## BaMgPH in P6_3mc, ε_biax = -3% in the (0001) plane
HSE results
lowest optical phonon at the zone centre (negative if imaginary): 68.42 cm⁻¹

## monoclinic Cu2GeS3, ε_[001] = -0.8%, uniaxial
r²SCAN results
lowest optical phonon at the zone centre (negative if imaginary): 66.69 cm⁻¹

## Zn2HfO4 in C2/m, +0.5% biaxial strain in the (010) plane
HSE results
lowest optical phonon at the zone centre (negative if imaginary): 85.46 cm⁻¹

## Mn4CP in I422, lattice fixed to that of Mn4BC
GGA-PBEsol results
lowest optical phonon at the zone centre (negative if imaginary): 197.6 cm⁻¹

## Li3Sc3Ag3Al2Ga in Imm2
PET-MAD-S 1.6 (machine-learned potential) results
lowest optical phonon at the zone centre (negative if imaginary): 57.77 cm⁻¹

## CdHg4SSe4 in Imm2
PET-OMAD-S (machine-learned potential) results
lowest optical phonon at the zone centre (negative if imaginary): 15.38 cm⁻¹
mean lattice thermal conductivity at 300 K: 0.480 W/(m K)
mean lattice thermal conductivity at 300 K with a single isotope of each element: 0.481 W/(m K)

## Pt2AgSn in Fm-3m
GGA-PBEsol results
lowest optical phonon at the zone centre (negative if imaginary): 85.25 cm⁻¹

## MgNb2Ni3 in P4/mmm, +1.6% biaxial strain in the (001) plane, other dimensions held
GGA-PBEsol results
lowest optical phonon at the zone centre (negative if imaginary): 91.71 cm⁻¹

## D022 TaAl3 in I4/mmm, shear strain of +2.25% between the [100] and [001] directions
HSE results
lowest optical phonon at the zone centre (negative if imaginary): 165.2 cm⁻¹

## Fe6AlGaSi4 in I4/mmm, ε_[001] = +3%, uniaxial
r²SCAN results
lowest optical phonon at the zone centre (negative if imaginary): 146.3 cm⁻¹

## ordered Ti1.5Zr1.5Au in R32
GGA-PBEsol results
lowest optical phonon at the zone centre (negative if imaginary): 95.91 cm⁻¹
resistivity from phonons at 300 K (in the basal plane): 41.99 μΩ cm
resistivity from phonons at 300 K (along c): 41.88 μΩ cm
electron-phonon coupling constant λ: 0.434
electrons' mean free path at 300 K: 3.723 nm

## Cs3SeO4H in P-43m, on the lattice of Cs3SO4H
AM05 results
lowest optical phonon at the zone centre (negative if imaginary): 21.87 cm⁻¹

## CaMnF6 in R-3
HSE results
remark: doubtful: two programs disagree under PBEsol
lowest optical phonon at the zone centre (negative if imaginary): 56.51 cm⁻¹

## Ca2Sc3GaTe8 in Pm, lattice fixed to that of Ca2Al3GaTe8
r²SCAN results
lowest optical phonon at the zone centre (negative if imaginary): -30.42 cm⁻¹
mean electronic relative permittivity: 8.274
long-wavelength refractive index (mean over directions): 2.877

## NaAgYInI6 in R3, +2% equibiaxial strain in (0001), other strain components zero
PET-MAD-S 1.6 (machine-learned potential) results
lowest optical phonon at the zone centre (negative if imaginary): 28.16 cm⁻¹

## Mo8Pd in I4/mmm
PET-MAD-S 1.6 (machine-learned potential) results
lowest optical phonon at the zone centre (negative if imaginary): 97.04 cm⁻¹